Simulation summary

amorphous organosilicate dielectric (SiCOH) averaging 0.33 methyl groups per silicon atom (simulated as Si₃₀C₁₀O₅₅H₃₀), reaction Si-CH3 + HBr → Si-Br + CH4 of one molecule with one Si-CH3 bond, at one 1.83 Å bond picked for a low transition state, with the attacked Si bonded to 3 O and 1 C, and the leaving C to 3 H and 1 Si at angles of 110°, 110° and 112° to the bond
functional: r2SCAN on r2SCAN+rVV10 geometries
remark: the same calculation in r2SCAN+rVV10 missed its lab check on reaction energies; the glass is a bond-switching model
reaction energy (relative to the gas-phase molecule and pristine glass, by-product in the gas phase, negative if exothermic): -0.89 eV

fcc Cu Σ5(310)[001] STGB (P on a host site at the boundary), one P atom per 0.20 nm² of boundary, pulled along its normal at 0 K with the lateral lattice held, 40-site bicrystal 3.6 Å across at its narrowest with boundaries 12 Å apart
functional: DFT-r2SCAN
σ̄_lat at peak normal stress, tension positive: 7.6 GPa
shear stress on the boundary plane at the peak normal stress: 0.0 GPa

m-HfO₂, scandium substituting for hafnium adjacent to tin substituting for hafnium, charge 0, spin 1/2, about C1 symmetry, nucleus: Sn with 7 O at 2.03 to 2.42 Å, part of the defect, 5.83 Å from the atom with the most spin
functional: DD-PBE0 on HSE06 geometries
remark: the isotropic part lacks core polarization
Fermi contact term of the ¹¹⁹Sn hyperfine interaction: 2.71 MHz
anisotropic part (A∥ − a)/2 of the ¹¹⁹Sn hyperfine interaction: -0.12 MHz

initially bare Rh(111), after adsorbing 5.4 F per nm², reaction HF(g) → F(surface) + 1/2 H2(g), 0.75 nm² cell
functional: RPBE//r2SCAN+rVV10
remark: r2SCAN+rVV10 missed its lab check; r2SCAN+rVV10's magnetism here may be an artefact
cumulative average reaction energy up to this coverage, starting from zero: 0.53 eV

amorphous oxide with a metal composition of In:Ga:Zn = 5:1:3, O atom (of a hydroxyl; neighbours Zn at 2.10 Å (which has 5 O), In at 2.16 Å (6 O), In at 2.23 Å (5 O); H at 0.977 Å; 0.98 Å from the defect) at interstitial H (charge +1; as a hydroxyl; nearest metals Zn at 2.4 Å, Zn at 2.5 Å, Zn at 2.5 Å, In at 2.6 Å and In at 2.7 Å)
functional: HSE06 on r2SCAN geometries
remark: such values missed their lab check; a learned potential made the glass; the structure isn't a minimum in HSE06; includes a lasting rearrangement of the glass
C_Q (e²qQ/h) of ¹⁷O: -5.99 MHz
quadrupolar asymmetry parameter ηQ: 0.30

α-Al₂O₃ (space group R3̄c), nickel substituting for aluminum, net spin 1 μB at charge 0 and 2 μB at charge -1
functional: DFT-HSE06
mass-weighted atomic displacement between the relaxed 0 and -1 charge states: 1.39 amu^½ Å
largest single-atom relaxation between charge states 0 and -1: 0.12 Å

coherent, periodic multilayer of rock-salt-type MgO and ZnO with layers parallel to (001), 3 and 1 cation planes in turn, stress-free
functional: DFT (LDA)
remark: not checked against measurements
energy with respect to 0.75 rock-salt MgO + 0.25 wurtzite ZnO: 46.5 meV per formula unit

amorphous oxide with a metal composition of In:Ga:Zn = 2:1:2, H atom (neighbours Zn at 1.67 Å (which has 3 O), Zn at 1.68 Å (4 O); nearest O at 2.56 and 2.63 Å) at interstitial H (charge -1; as H on metal; nearest metals Zn at 1.7 Å, Zn at 1.7 Å, In at 3.2 Å, In at 3.2 Å and Zn at 3.5 Å)
functional: LAK on r2SCAN geometries
remark: such values missed their lab check, which had only other elements; a learned potential made the glass; usually not the lowest form at this charge; the sign means little, as η is near 1
nuclear quadrupole coupling constant C_Q of ²H: 0.045 MHz
quadrupolar asymmetry parameter ηQ: 0.93

amorphous In-Ga oxide (In:Ga = 2:1), O atom (bonded to 1 In and 2 Ga; 2.52 Å from the defect) at an O vacancy with one H 2.6 Å away (charge -1; as H on metal; the missing O was bonded to 3 In and 1 Ga; the metals nearest to the vacant site are In at 1.7 Å, Ga at 2.2 Å, In at 2.2 Å, Ga at 2.5 Å and Ga at 3.5 Å)
functional: HSE06 on r2SCAN geometries
remark: such values missed their lab check; a learned potential made the glass; metals trap two of the electrons, and in HSE06 such forms are almost never as stable as charge +1
C_Q (e²qQ/h) of ¹⁷O: 6.85 MHz

gas-phase oxidative addition Mo(EtCp)2 + Si2H6 → Mo(EtCp)2(SiH3)2
functional: PW6B95-D3(BJ)//ωB97X-D3(BJ)
remark: the same calculation in ωB97M-V missed its lab check on transition metals' reaction enthalpies
ΔrH(298 K): -197.7 kJ mol⁻¹

ZnO(0001) (wurtzite, hydroxylated, 5.6 bridging OH/nm²), O atom (in CH4GaO; bonded to H and Ga, and to Zn of the surface) of the adsorbed product of the step O-GaMe2* + H2O → O-GaMe(OH)* + CH4 (earlier: GaMe3 binds at O-H and loses Me as CH4), coverage 0.92 per nm²
functional: r2SCAN+rVV10
remark: the slab has an unscreened polarization field; the product may have lower forms
length of the O–H bond: 0.96 Å
length of the O–Ga bond: 1.91 Å
length of the O-Zn bond to the substrate: 2.01 Å
vertical position with respect to the top non-H surface atom prior to adsorption: 0.6 Å

second transition state in the aqueous oxidation of the Si-P bond of SiH2(OH)-PH2 (a cluster model of phosphorus-doped silicon) by H2O2 with HF, 3 further explicit waters, etchant at 1 mol/L, its parts already together, multistep oxidation; at this point: P-O forms, Si-P breaks, O-O breaks and 3 H transfers
functional: B3LYP-D4/C-PCM
Si-P bond distance (bond to the leaving group): 2.396 Å
absolute value of the imaginary frequency: 425 cm^-1

elementary step SiHCl₃* → SiHCl₂* + Cl* on CoSi(100) (Co/Si termination, CO precoverage 3.4 nm⁻²), 1.17 nm² cell
functional: optB88-vdW//rev-vdW-DF2
remark: the same calculation in rev-vdW-DF2 missed its lab check on clean surfaces' barriers; only an estimate, as no saddle converged; the clean surface's value is doubtful
TS energy shift, covered minus clean surface, gas-referenced: -0.22 eV

bare α-quartz SiO2(0001), closed by siloxane bridges, etch step (*O)2SiF2 + H2O(g) → (*O)SiF2(OH) + *OH (H2O breaking the Si-O back bond; once the site has reacted with 2 HF), 1.44 nm² cell
functional: ωB97M-V//r2SCAN+rVV10
remark: r2SCAN+rVV10 missed its lab check on barriers
ΔE‡ relative to the adsorbed state: 1.09 eV
transition-state energy relative to the separated reactants: 0.76 eV
reverse activation energy: 0.97 eV

amorphous oxide with a metal composition of In:Ga:Zn = 1:2:1, metal with a share of the trapped electrons at an O vacancy (charge 0)
functional: HSE06 on r2SCAN geometries
remark: such values missed their lab check; a learned potential made the glass; some sites include a lasting rearrangement of the glass
greatest absolute value of e²qQ/h (C_Q) for ⁷¹Ga among 38 such sites occupied by gallium: 35.0 MHz
1σ scatter in the magnitude of C_Q(⁷¹Ga) over 38 sites occupied by Ga: 6.5 MHz
mean abs. C_Q(⁷¹Ga), 35 GaO_3 sites: 19.7 MHz
mean abs. C_Q(⁷¹Ga), 3 GaO_4 sites: 22.8 MHz

AuAl₂ (space group Fm3̄m), bismuth substituting for aluminum, rich limits set by the pure elements or spontaneous vacancies, ignoring other compounds
functional: PBEsol on r2SCAN geometries
remark: not checked against measurements
heat of solution of bulk bismuth at the Au-rich limit: 1.15 eV
heat of solution of bulk bismuth at the Al-rich limit: 1.83 eV

interstitial B inside the layer of free-standing monolayer InSe
functional: DFT-HSE06
remark: the same atoms are lower as another defect; not checked against measurements
binding energy of the free neutral atom to the sheet (positive if bound): 2.35 eV

amorphous Ga-Zn oxide (Ga:Zn = 2:1), Ga atom (neighbours O at 1.83, 1.85 and 1.85 Å; nearest metal Ga at 2.81 Å; 3.41 Å from the defect) with the most spin in its sphere at an O vacancy holding one H (charge 0; as H on metal; the missing O was bonded to 2 Ga and 1 Zn; nearest metals Ga at 1.6 Å, Zn at 1.8 Å, Ga at 3.0 Å, Zn at 3.3 Å and Ga at 3.4 Å)
functional: DFT-r2SCAN
remark: not checked against measurements; a learned potential made the glass; this method's Ga and In couplings were 30 to 70% too small in two measured radicals; the isotropic part lacks core polarization; this form is never the stable one in HSE06
⁶⁹Ga isotropic HFC constant: 1408 MHz
smallest-magnitude principal value of the ⁶⁹Ga hyperfine tensor: 1344 MHz
intermediate-magnitude ⁶⁹Ga A-tensor principal component: 1348 MHz
principal value of A(⁶⁹Ga) with the largest magnitude: 1532 MHz

amorphous oxide with a metal composition of In:Ga:Zn = 2:1:1, hydroxyl's O at interstitial H (charge +1)
functional: r2SCAN with a full core hole
remark: such values missed their lab check; a learned potential made the glass; some sites aren't minima in HSE06; some sites include a lasting rearrangement of the glass
⟨E_onset⟩ of the O K edge (mean of 33 sites, σ_abs = 0.25 Mb, broadening 1 eV, aligned to exp. ZnO peak): 533.49 eV
O K-edge onset (σ = 0.25 Mb, 1 eV broadening, calibrated to expt. ZnO peak, min. of 33 sites): 532.72 eV
O K-edge XANES onset energy (maximum across 33 sites, 0.25 Mb cross-section criterion, 1 eV broadening, energy scale aligned with the measured ZnO peak): 534.55 eV
1σ spread in the O K-edge onset energy across 33 sites: 0.44 eV
site-averaged oxygen K-edge X-ray absorption onset for the 7 atoms bound to 2 indium and 1 zinc (taken at 0.25 Mb after 1 eV broadening and calibration to the experimental peak of ZnO): 533.16 eV
site-averaged O K-edge XANES onset energy (8 sites with 3 In nearest neighbors, 0.25 Mb cross-section criterion, 1 eV broadening, energy scale aligned with the measured ZnO peak): 533.27 eV

elementary step CH₂CCCCH* → CH₂CCC* + CH* on CoSi₂(110) with mixed Co/Si termination
functional: harmonic transition-state theory on rev-vdW-DF2
remark: this method missed its lab check on barriers; the surface itself rearranges
log10(kf/s⁻¹) at 200 °C: 0.3
log10(kf/s⁻¹) at 300 °C: 2.6
log10(kf/s⁻¹) at 400 °C: 4.3
log10 of the reverse rate constant in s⁻¹ at 300 °C, per site at unit coverages: 3.8

R3m InGaZnO₄ with 2.78% of the O atoms replaced by Br (1.4×10²¹ cm⁻³), crystal with Ga and Zn in separate layers, periodic array of neutral dopants, site beside 1 Ga and 3 Zn, at the undoped r2SCAN lattice, site symmetry m, no spin-orbit coupling
functional: HSE06 on r2SCAN geometries
remark: not checked against measurements
Fermi energy measured from the bottom of the conduction band in the dopant-free host with as many added electrons and a uniform neutralizing background: 1.374 eV

cubic (zinc-blende) ZnS(110) with H₂S adsorbed two-thirds molecularly and one-third dissociatively as SH and H, at one molecule per surface Zn site, band of the free S-H stretch of weakly hydrogen-bonded SH2 bonded to Zn (one mode per cell) at the reacting site after the step S-H* + HfCl4 → S-HfCl3* + HCl, 1.2 nm² cell
functional: DFT-PBEsol
remark: the product may have lower forms
ν̃_harm: 2579 cm^-1

aqueous oxidation of the Si-Si bond of SiH(OSiH3)(SiH3)-SiH3 (a cluster model of silicon's native oxide) by H2SO5, 3 further explicit waters, etchant at 1 mol/L, its parts already together, multistep oxidation
functional: PBE0-D3(BJ)/SMD//B3LYP-D4
remark: this method missed its lab check
G(reactant complex) − G(separated reactants) at 25 °C: 28.4 kJ mol⁻¹
relative Gibbs energy of TS1 (Si-O bond forming and H transfer, 25 °C, separated reactants taken as zero): 103.6 kJ mol⁻¹
G_rel of the intermediate (adduct, 25 °C, separated reactants as reference): 84.6 kJ mol⁻¹
ΔG‡ of TS2 for Si–O formation with Si–Si cleavage, O–O cleavage and H transfer at 25 °C, measured from the separated reactants: 94.6 kJ mol⁻¹
G_rel of the product complex (25 °C, reference: infinitely separated reactants): -482.2 kJ mol⁻¹

anatase TiO₂(001) hydroxylated to 4.7 terminal OH groups/nm², surface Ti atom (bonded to 6 O; 1.5 Å below the adsorbate-free surface's top heavy atom) beside intact adsorbed SiF4, coverage 0.78 per nm²
functional: r2SCAN+rVV10
remark: the real surface's full reconstruction is left out
shortest Ti–O bond length: 1.81 Å
max. Ti-O bond distance: 2.16 Å

4-atom Sb cluster supported on H-covered Ru(0001) (one full layer of H, all in fcc hollows), lowest form found, unreacted with the surface
functional: RPBE
remark: the same calculation in r2SCAN+rVV10 missed its lab check
binding energy per atom relative to free atoms (positive = bound): 2.46 eV
energy required to break up into separate 2- and 2-atom clusters on the surface: -0.40 eV

Si(111) whose top-layer Si atoms each carry one Cl, etch step Br2(g) → 2 Br (near the surface, with no covalent bond to it), with none of the surface's bonds parted (the first reaction of Br2 near the Si-Si back bond of (*Si)3SiCl), 1.15 nm² cell
functional: HSE06-D3(BJ)//r2SCAN+rVV10 with a ωB97M-V cluster correction
remark: not checked against measurements
pre-reaction adsorption energy, negative for a bound state: -0.23 eV

β-Si₃N₄(0001) functionalized with NH₂ at 6.0/nm² and NH at 6.0/nm², band of the antisymmetric N-H stretch of weakly hydrogen-bonded NH2 bonded to Hf and Si (one mode per cell) at the reacting site after the step N-Hf(NH2)(NEtMe)2* + NH3 → N-Hf(NH2)2(NEtMe)* + HNEtMe (earlier: Hf(NEtMe)4 binds at N-H and loses NEtMe as HNEtMe, then NH3 replaces the grafted group's NEtMe with NH2, releasing HNEtMe), 1.5 nm² cell
functional: DFT-PBEsol
remark: not checked against measurements; the product may have lower forms
infrared band strength per cell for out-of-plane polarisation: 0.2 km/mol

ligand redistribution TaI₅(g) + BCl₃(g) → TaClI₄(g) + BCl₂I(g)
functional: transition-state theory with Eckart tunneling on ωB97M-V//ωB97X-D3(BJ)
remark: not checked against measurements
log10(k∞/cm³ molecule⁻¹ s⁻¹) at 100 °C: -17.1
log10(k∞/cm³ molecule⁻¹ s⁻¹) at 200 °C: -16.7
log10(k∞/cm³ molecule⁻¹ s⁻¹) at 300 °C: -16.4
log10(k∞/cm³ molecule⁻¹ s⁻¹) at 400 °C: -16.2

a-HfF₄, ligand transfer F* + BBr3 → Br* + BFBr2, which hands Br to a top Hf atom (originally bonded to 6 F), 1.39 nm² cell
functional: HSE06-D3(BJ)//r2SCAN+rVV10
remark: not checked against measurements; one site of one small amorphous model
E(most strongly bound state found) − E(separated reactants): -1.01 eV
reaction energy from the most stable bound state found to the separated products: 0.47 eV

4H-SiC (space group P6₃mc), beryllium substituting for silicon adjacent to vanadium substituting for silicon, in its lowest form at each charge
functional: DD-r2SCAN
remark: not checked against measurements
acceptor level (-/0) above Ev: 0.81 eV
pressure coefficient of ε(0/-1) − EV: -4 meV/GPa
pressure coefficient of EC − ε(0/-1): 7 meV/GPa

bixbyite Sc₂O₃, aluminum substituting for scandium adjacent to zirconium substituting for scandium, charge -1, on the Sc site with 6 O at 2.12 Å and the Sc site with 6 O at 2.08 to 2.16 Å
functional: DFT-r2SCAN
remark: such values missed their lab check, which had only other elements
initial-state ΔBE(Sc 2p) vs. defect-free crystal (single atom at r = 2.8 Å from defect center): -0.12 eV
initial-state ΔBE(Sc 2p) vs. defect-free crystal (single atom at r = 3.2 Å from defect center): -0.77 eV
initial-state ΔBE(Sc 2p) vs. defect-free crystal (single atom at r = 3.9 Å from defect center): -0.46 eV
Sc 2p binding-energy shift from the defect-free crystal in the initial-state approximation (average of 2 atoms 4.2 Å from the defect center): -0.15 eV
initial-state ΔBE(Sc 2p) vs. defect-free crystal (single atom at r = 4.6 Å from defect center): -0.74 eV
initial-state ΔBE(Sc 2p) vs. defect-free crystal (single atom at r = 4.7 Å from defect center): -0.17 eV

a-InGaZnO₄ model prepared by cooling at 3 K/ps, O atom (bonded to 1 In, 2 Ga and 1 Zn; 3.14 Å from the defect) at an O vacancy (charge +2; the missing O was bonded to 1 In and 1 Ga; nearest metals In at 2.3 Å, Zn at 2.9 Å, Ga at 3.1 Å, In at 3.2 Å and In at 3.3 Å)
functional: DFT-r2SCAN
remark: such values missed their lab check; a learned potential made the glass; includes a lasting rearrangement of the glass
C_Q (e²qQ/h) of ¹⁷O: 2.94 MHz
quadrupolar asymmetry parameter ηQ: 0.35